Simulation summary

compound & case & theory & remark & isotropic component of the boron-11 hyperfine interaction [MHz] & b(¹¹B) (A∥ = a + 2b) [MHz] \\
\hline
cubic BN & B_N, charge -1, spin 1/2, about C3v symmetry, nucleus: B with 3 N at 1.55 Å and 1 B at 1.73 Å, 1.73 Å from the atom with the most spin & HSE06 & in a test radical the isotropic part was over 25% off the all-electron value & 176 & 29.6 \\